AMSET (on r2SCAN's bands) predicts that Ho2S3 (space group Pnma) has a mobility of electrons in the cell of 69.1 cm²/(V s) and a mobility of holes in the cell of 28.7 cm²/(V s).
AMSET (on r2SCAN's bands) gives Rb$_{2}$SiAs$_{2}$ (space group No. 72) a mobility of electrons in the cell of 13.1 cm²/(V s) and a mobility of holes in the cell of 7.8 cm²/(V s).
AMSET (on r2SCAN's bands) predicts that Na$_{3}$BiO$_{4}$ (space group No. 13) (light: sun, lifetime: 1, gap: G0W0, bands: semilocal) has a mobility of electrons in the cell of 42.4 cm²/(V s) and a mobility of holes in the cell of 1.0 cm²/(V s).
AMSET (on r2SCAN's bands) predicts that HgSnTe4Tl2 (space group I-42m, tetragonal) (light: sun, lifetime: 1, gap: HSE06, bands: semilocal, shift: 0.17) (remark: with an input set by hand) has a mobility of electrons in the cell of 188.1 cm²/(V s) and a mobility of holes in the cell of 26.5 cm²/(V s).
AMSET (on r2SCAN's bands) gives Ga$_{3}$AlN$_{4}$ (space group No. 6) a mobility of electrons in the cell of 1217.1 cm²/(V s) and a mobility of holes in the cell of 76.5 cm²/(V s).
AMSET (on r2SCAN's bands) gives Na$_{4}$SnS$_{4}$ (space group No. 114) a mobility of electrons in the cell of 37.9 cm²/(V s) and a mobility of holes in the cell of 4.5 cm²/(V s).
AMSET (on r2SCAN's bands) gives TiGeO$_{3}$ (space group No. 148) a mobility of electrons in the cell of 19.6 cm²/(V s) and a mobility of holes in the cell of 108.4 cm²/(V s).
AMSET (on r2SCAN's bands) gives monoclinic Ba$_{2}$BiTaO$_{6}$ (light: sun, lifetime: 1, gap: HSE06, bands: semilocal, hole mobility: 0.98) (remark: with an input set by hand) a mobility of electrons in the cell of 63.7 cm²/(V s).
AMSET (on r2SCAN's bands) predicts that Cs$_{2}$ZrSe$_{3}$ (space group No. 63) has a mobility of electrons in the cell of 6.6 cm²/(V s) and a mobility of holes in the cell of 8.9 cm²/(V s).
AMSET (on r2SCAN's bands) predicts that In$_{2}$TeS$_{2}$ (space group No. 109) has a mobility of electrons in the cell of 98.8 cm²/(V s) and a mobility of holes in the cell of 4.3 cm²/(V s).
AMSET (on r2SCAN's bands) predicts that CdBe$_{2}$Se$_{3}$ (space group No. 43) has a mobility of electrons in the cell of 175.6 cm²/(V s) and a mobility of holes in the cell of 50.9 cm²/(V s).
AMSET (on r2SCAN's bands) predicts that BiSe2 (space group C2/m) has a mobility of electrons in the cell of 165.3 cm²/(V s) and a mobility of holes in the cell of 94.4 cm²/(V s).
a device simulation on DFT inputs gives wurtzite-derived orthorhombic ZnSnN$_{2}$ (space group No. 33) (light: lamp, lifetime: 1, gap: HSE06, bands: semilocal, electron mobility: 590, hole mobility: 22) (remark: with an input set by hand) a mobility of electrons in the cell of 590.0 cm²/(V s) and a mobility of holes in the cell of 22.0 cm²/(V s).